Crystal & Symmetry & Method & Remark & Formation energy [eV atom⁻¹] \\
\hline
KAuF$_4$ & I4/mcm, no. 140 & SevenNet-0 (machine-learned potential) & - & -1.76 \\
Pb$_2$SSe & R$\bar{3}$m, no. 166 & r²SCAN+rVV10 & doubtful: it includes the strain energy of another functional's geometry & -0.71 \\